Simulation summary

r2SCAN predicts that Co$_5$Pt$_4$ [I4/mmm, no. 139] has an imaginary part of the interband dielectric function at 3 eV of 12 and an imaginary part of the interband dielectric function at 5 eV of 6.1.

r2SCAN gives PtSnGe [F-43m, no. 216] an imaginary part of the interband dielectric function at 3 eV of 13 and an imaginary part of the interband dielectric function at 5 eV of 7.5.

r2SCAN gives Sr$_4$Ir$_2$Ga$_3$ [C2/m, no. 12] an imaginary part of the interband dielectric function at 3 eV of 8.2 and an imaginary part of the interband dielectric function at 5 eV of 4.8.

r2SCAN predicts that BaNiPdSb2 [I-4m2] has an imaginary part of the interband dielectric function at 3 eV of 6.4 and an imaginary part of the interband dielectric function at 5 eV of 8.2.